First-principles data

With LAK on r2SCAN geometries, we obtain for an In atom (bonded to 6 O at 2.08 to 2.45 Å) in InGaZnO4 in the amorphous phase (pristine, quenched model 7) (remark: such values missed their lab check, which had only other elements; a learned potential made the glass) a quadrupole coupling C_Q of ¹¹⁵In of 309 MHz.